Simulation summary

Within r2SCAN+D4, C₁₀H₆Br₂N₂O₄ in P-1 is found to have a calculated minimum vertical band gap of 1.529 eV. Within HSE06+D3, In₄Ga₂Te₃Se₃ in P3m1 (under biaxial strain of -2.4% in the (0001) plane) is found to have a calculated minimum vertical band gap of 1.368 eV, an energy difference ΔE with respect to the unstrained lattice of 9.892 meV/atom and a ⟨σ∥⟩ (tension positive) of -2.214 GPa. C₇H₄BrNS in P2₁ (under an applied pressure of 3 GPa) was studied in GW (G0W0 from PBEsol), where its calculated minimum vertical band gap equals 3.858 eV. MgGaInSe₂STe in P1 was studied in r2SCAN0, where its calculated minimum vertical band gap equals 3.168 eV. ordered Ga₀.₅Al₀.₅N in Cm was studied in HSE06@PBE, where its calculated minimum vertical band gap equals 4.265 eV. Within HSE06+D3(BJ), C₁₀H₄N₂S₂ in P2₁/c is found to have a calculated minimum vertical band gap of 2.695 eV and a directionally averaged hole effective mass (harmonic mean) of 2.706 m_0. Within HSE06, MgPb5Se6 in R32 is found to have a calculated minimum vertical band gap of 1.749 eV and a median energy of optical excitations of 3.916 eV. Within PBEsol, CsRb₂AsO₄ in I-42m (same cell size and shape as CsK₂AsO₄) is found to have a calculated minimum vertical band gap of 3.662 eV. Cs₃AuGe₄ (cesium gold germanide) in Pmmn was studied in HSE06@PBE, where its calculated minimum vertical band gap equals 1.418 eV. Cs₂PbTe₂ (cesium lead telluride) in Ibam was studied in B1WC, where its calculated minimum vertical band gap equals 2.307 eV. Ba2CdN2 in I4/mmm (+1% uniaxial strain along [110], other dimensions held) was studied in PBEsol, where its calculated minimum vertical band gap equals 0.327 eV. V₃Te₄ (vanadium telluride) in R-3 was studied in HISS (remark: doubtful), where its calculated minimum vertical band gap equals 0.668 eV.